First-principles data

Within r2SCAN meta-GGA, beryllium phosphide (Be3P2) [I41/acd] is found to have a shear modulus of elasticity of 77 GPa and an elastic modulus (E) of 182 GPa. Within r2SCAN meta-GGA, palladium sulfide (Pd3S2) [R32] is found to have a computed band-gap energy of 0.00 eV.